Computed values

- hydroxylated tetragonal SrTiO3(001), SrO-ended, with 3.3 OH that bridge two Sr and 3.3 lattice OH per nm², surface Sr atom (bonded to 8 O; 1.6 Å below the surface's top heavy atom; one of 8 alike): r2SCAN ΔSCF on r2SCAN+rVV10 geometries (remark: its lab check passed, but had no case like this; the real surface's full reconstruction is left out; the surface is metastable, as it has a lower form) Sr 3d5/2 relative binding energy (substrate line set to zero) 0.60 eV, ΔBE_initial(Sr 3d5/2) vs. substrate peak 0.36 eV, Sr 3d5/2 core-level shift from the substrate line (final-state part only) 0.24 eV